crystal, space group, case, theory, remark, result
gaseous AlMe3(C2H4), -, -, PBE0-D3(BJ), -, shortest Al-C distance (centre to ligand) 1.968 Å; longest Al-C distance (centre to ligand) 2.636 Å; intrinsic atomic orbital charge on the central Al 1.10 e; Bader charge on the central Al 2.31 e
Mo(110) (clean surface), -, "Br atom (bonded to 3 Mo of the surface; one of 2 alike) of reacted Br2 (split into 2 × Br (on Mo)), areal coverage of 0.89 per square nanometer", r²SCAN on r²SCAN+rVV10 geometries, other products may be lower, "Bader charge of Br (ground state) -0.55 e; Bader charge of Br (with the core hole, counting its charge) -0.07 e; adsorbate's gain of Bader electrons with the core hole (which overstates the charge transfer) 0.54"
AlRe2, I4/mmm, Re-rich by 0.2 at.%, RPBE + transition-state theory with r²SCAN vibrations, the same calculation in r2SCAN missed its lab check on diffusion in compounds; a lower path may exist, Arrhenius activation energy at 300 °C of the net-transport (not tracer) diffusivity of Al (along c) 5.86 eV; log10 of the net-transport (not tracer) diffusivity of Al in cm²/s at 100 °C (along c) -79.8; log10 of the net-transport (not tracer) diffusivity of Al in cm²/s at 300 °C (along c) -52.2; log10 of the net-transport (not tracer) diffusivity of Al in cm²/s at 400 °C (along c) -44.6
isolated Ar⁰–Ru⁰ atom pair, -, best candidate found for the electronic ground state, scalar-relativistic r²SCAN, -, energy of the next electron configuration found above the lowest (1.1 Å apart) 0.29 eV; energy of the next electron configuration found above the lowest (1.2 Å apart) 0.85 eV; energy of the next electron configuration found above the lowest (1.3 Å apart) 0.92 eV; energy of the next electron configuration found above the lowest (1.4 Å apart) 0.47 eV; energy of the next electron configuration found above the lowest (1.5 Å apart) 0.05 eV; energy of the next electron configuration found above the lowest (1.6 Å apart) 0.07 eV
InGaZnO4 (amorphous), -, "O atom (bonded to 2 Ga and 1 Zn; 2.70 Å from the defect) at an O vacancy holding two H (charge 0; as two H on metals; the missing O was bonded to 2 In and 1 Ga; nearest metals In at 2.0 Å, Ga at 2.0 Å, In at 2.9 Å, Ga at 3.6 Å and Ga at 3.9 Å)", r2SCAN meta-GGA, not checked against measurements; a learned potential made the glass; includes a lasting rearrangement of the glass; with the core hole its sign may differ, initial-state O 1s binding-energy shift (relative to its element's mean in the defect-free film) -0.21 eV; initial-state O 1s binding-energy shift (relative to the same atom without the defect) 0.02 eV
4H hexagonal TbScO3, -, "stress-free, space group P31c", HSE06 on r²SCAN+rVV10 geometries, not checked against measurements; the 4H hexagonal cell's phonons weren't tested; 4f levels left out, calculated band gap 5.66 eV
oxygen vacancy (V_O) in a-In2O3, -, "simulation cell of 180 atoms, sample ID 2", HSE06 + transition-state theory with r²SCAN prefactors, a learned potential made the glass; not checked against measurements; corrected for the glass's own relaxation, "log10 of the defect's diffusivity in cm²/s (charge +2, at 100 °C) -14.4; log10 of the defect's diffusivity in cm²/s (charge +2, at 200 °C) -11.7; log10 of the defect's diffusivity in cm²/s (charge +2, at 300 °C) -9.9; log10 of the defect's diffusivity in cm²/s (charge +2, at 400 °C) -8.8"
gas-phase dissociation iPrCp → C5H4 (SMILES [C]1C=CC=C1) + iPr, -, parent molecule: isopropylcyclopentadienyl radical, CCSD(T)//ωB97X-D3(BJ), not checked against measurements, bond dissociation energy at 0 K 4.37 eV
"TiO2 (rutile phase, 8-f.u. supercell, 1 Ti replaced with Zr)", -, "(101)-oriented film, in-plane lattice constants fixed to those of RuO2, space group P-1", r²SCAN+rVV10, not checked against measurements; for one orientation of the dopants, share of O in the valence band edge 0.98; share of Ti in the conduction band edge 0.94; share of O in the conduction band edge 0.05
amorphous ZrO2/amorphous SiO2 heterostructure, -, O atom (bonded to 4 Zr at 2.18 to 2.27 Å; 2.0 Å into the amorphous ZrO2 from the interface) in a stack, HSE06 ΔSCF, atoms' shifts narrowly missed their lab check; one small model of the interface, core-level O 1s binding-energy shift (relative to the mean line inside the amorphous ZrO2) 0.51 eV
the reaction CH3C(O)CC(CH3)O* → CH3CCC(CH3)O* + O* on Al-terminated RuAl(100), -, -, rev-vdW-DF2, this method missed its lab check, activation barrier from the adsorbed reactant 1.08 eV
gas-phase dissociative ionization e⁻ + SnMe3(OH) → SnMe2(OH)⁺ + CH3 + 2 e⁻, -, -, r²SCAN-D4//ωB97X-D3(BJ), not checked against measurements, thermochemical threshold energy at 0 K 9.31 eV